Compound; System; Theory; Remark; Gibbs free energy change of the reaction at 700 K and 1 bar [kJ mol⁻¹]
the gas-phase reaction Mo(CO)5(NCMe) → Mo(CO)4(NCMe) + CO; NCMe: acetonitrile; ωB97M-V//PBE0-D3(BJ); this method missed its lab check; 29
gas-phase reaction SnCp2 → SnCp + Cp; -; ωB97M-V//PBE0-D3(BJ); not checked against measurements; 136
the gas-phase reaction YCl3(NCMe) → YCl3 + MeCN; NCMe: acetonitrile; ωB97M-V//PBE0-D3(BJ); not checked against measurements; 32